First-principles data

compound  case  theory  mean Cr-C bond length [Å]  shortest intermolecular O-H contact [Å]  shortest intermolecular C-H contact [Å]  shortest intermolecular C-C contact [Å]  shortest intermolecular Cr-O contact [Å]
solid Cr(C11H14)(CO)3 (C11H14 has SMILES CC1Cc2ccccc2C1C)  molecular crystal structure, sp. gr. P212121, primitive cell containing 4 f.u.  rev-vdW-DF2  2.092  2.39  2.67  3.43  4.27